Simulation summary

When IrSn₂ (Fm-3m) is calculated with r2SCAN, the DOS near EF (about ±0.2 eV) is 0.402 states/eV per atom, the average Fermi velocity is 8.115 10⁵ m/s, the directionally averaged bare plasma frequency is 5.969 eV and the ρ × λ (directional average) is 12.13 10⁻¹⁶ Ω m².